First-principles data

crystal	system	functional	remark	result
methylated amorphous SiO2 as a model for SiOCH, with 2.8 Si–CH3 nm⁻² and 1.4 OH nm⁻²	reaction OH* + tBuCOOH → O2CtBu* + H2O (tBuCOOH = pivalic acid), in-plane cell area 1.45 nm², pressure of the gas 10 Pa	transition-state theory on r2SCAN+rVV10	this method missed its lab check on sticking probabilities; one patch of a glass that a learned potential made; the slab may have a lower form	Arrhenius activation energy at 250 °C, relative to the adsorbed state 1.00 eV; log10 of the pre-exponential factor for the reaction from the adsorbed state in s⁻¹ at 250 °C 12.1; log10 of the surface reaction rate constant relative to the adsorbed state, k in s⁻¹, T = 250 °C 2.4; common logarithm of the rate coefficient for the reverse process (per second) at 250 °C 7.8; log10 of the reaction probability at 250 °C -7.5
amorphous Si3N4 with 4.3 NH2 and 4.3 NH per nm²	reaction [C4H11O3Si]* + Ru(tmm)(CO)3 → [C4H11O3Si]Ru(tmm)(CO)2* + CO (Ru(tmm)(CO)3 = tricarbonyl(trimethylenemethane)ruthenium) at a full inhibitor layer of butyltrihydroxysilane (bound by Si(nBu)(OH)3 + NH2* → SiC4H11O3* + NH3; 3.4 per nm²), 1.16 nm² cell, gas at 10 Pa	transition-state theory on r2SCAN+rVV10	not checked against measurements; its edge-sharing tetrahedra may be unusually reactive; one patch of a glass that a learned potential made; the slab has a lower form; with estimated vibrations	Arrhenius activation energy at 250 °C, relative to the adsorbed state 2.07 eV; log10 of the pre-exponential factor for the reaction from the adsorbed state in s⁻¹ at 250 °C 13.5; log10 of the surface reaction rate constant relative to the adsorbed state, k in s⁻¹, T = 250 °C -6.5; common logarithm of the rate coefficient for the reverse process (per second) at 250 °C 9.7; −k_B d ln k_des/d(1/T) of the gaseous product at 250 °C 0.08 eV; log₁₀ of the Arrhenius prefactor for desorption of the gaseous reaction product, in s⁻¹, at 250 °C 13.6
(110)-oriented W with a (2×1) superstructure of O in threefold hollows (one O per two surface W atoms)	reaction MoF6 → MoF5* + F*, in-plane cell area 1.13 nm², pressure of the gas 10 Pa	transition-state theory on rev-vdW-DF2//r2SCAN+rVV10	this method missed its lab check on sticking probabilities; includes a rearrangement of the surface	Arrhenius activation energy at 250 °C, relative to the adsorbed state 0.09 eV; log10 of the surface reaction rate constant relative to the adsorbed state, k in s⁻¹, T = 250 °C 11.9; log₁₀ of the forward reaction rate per surface site (s⁻¹) at 250 °C, back reaction ignored 4.2